Compound  Space group  Theory  Result
C$_{14}$H$_{9}$Cl$_{2}$N  P$\bar{1}$, triclinic  r2SCAN+rVV10  elastic constant (C11) 19.2 GPa; elastic constant (C12) 9.4 GPa; elastic constant (C13) 8.8 GPa; elastic constant (C22) 15.8 GPa; elastic constant (C23) 8.5 GPa; elastic constant (C33) 23.7 GPa
Sc$_{3}$MgN  P2$_{1}$/m, monoclinic  r²SCAN  nearest neighbours (Sc–N) 2.22 Å; nearest neighbours (Sc–Sc) 3.05 Å; nearest neighbours (Mg–Mg) 3.20 Å